Simulation summary

H2S/CoSi2(111) adsorption system, bare substrate with Si-Co-Si trilayer termination, molecularly adsorbed at 0.91 per nm² by vdW-DF2 (remark: at best metastable, as a reacted form is lower in r2SCAN+rVV10) => minimum S-Co distance between adsorbate S and surface Co 2.41 Å
S adatom on clean Co(0001), surface concentration 1.19E14 cm-2 by vdW-DF2 => minimum S-Co distance between adsorbate S and surface Co 2.24 Å